Within hybrid DFT (HSE06), the (11-20) surface of YSiO in R-3m (3.8 Å film) is found to have a VBM depth below vacuum of 3.73 eV.
Cl substituting for S (next to 3 Mg and 1 Zn) in MgZn2S3 in P63mc (16.7% Cl) was studied in DSH, where its calculated gap between the highest occupied and lowest unoccupied levels equals 0.000 eV.
Within hybrid DFT (HSE06), neutral Mo on the Zr site (Mo_Zr) (site 2 of 2) in Hf2Zr2MoC5 in R3m (30-atom supercell, referenced to the pure elements) (remark: doubtful: it includes the strain energy of another functional's geometry) is found to have a formation enthalpy of 2.37 eV.
Within hybrid DFT (HSE06), a neutral Se vacancy (next to 2 Cr and 1 Se) in CrAuSe4 in P2/m (24-atom cell, from the pure elements) (remark: doubtful: it includes the strain energy of another functional's geometry) is found to have a formation enthalpy of 1.32 eV.
Within DFT (r2SCAN), Fe5Co3PdNi (110) in P4mm (film thickness 3.8 Å) is found to have a surface energy γ of 2.17 J m-2.
A substitutional In impurity at the Hg site (In_Hg) in Na2HgSnSe4 in I-4 (sublattice concentration 1/4) was studied in DFT-PBEsol, where its energy of substitution equals -0.16 eV.
A sheet of In7GaSe5S3 in Pm (2 layers) was studied in r2SCAN+rVV10 (remark: doubtful), where its E_vac − E_CBM equals 4.34 eV.
Within DFT (r2SCAN), a substitutional Mn impurity at the Ir site (Mn_Ir) (site 2 of 2) in Zr2CrIr2CuAl2 in P-4m2 (sublattice concentration 1/8) (remark: doubtful) is found to have an energy of substitution of 2.20 eV.
A neutral Pd vacancy (site 3 of 3) in Ca2Pd4Ge3Si in P-4m2 (30-atom cell, from the pure elements) was studied in BEEF-vdW (remark: doubtful: it includes the strain energy of another functional's geometry), where its formation enthalpy equals 0.79 eV.
The (11-20) surface of SrAg2Zn in R-3m (4.5 Å film) was studied in hybrid DFT (HSE06) (remark: doubtful: it includes the strain energy of another functional's geometry), where its surface energy γ equals 0.63 J m-2.
Within DFT (LDA), CaAuInGa (010) in Cmc2_1 (film thickness 15.8 Å) (remark: doubtful: it includes the strain energy of another functional's geometry) is found to have a surface energy γ of 0.94 J m-2.
Neutral interstitial Nb (Nb_i) in TaNbO5 in P2/m (supercell of 28 atoms) was studied in DFT (r2SCAN) (remark: doubtful: the moment doesn't fit the electron count, so bands are partly filled on this k-mesh), where its calculated largest E_g near the Fermi energy equals 1.044 eV and its calculated gap between the highest occupied and lowest unoccupied levels equals 0.000 eV.